{"formula": "Be4CdS5", "sg": "#119", "xc": "r2SCAN", "remark": "doubtful", "directionally averaged hole effective mass (harmonic mean) [m₀]": 0.657}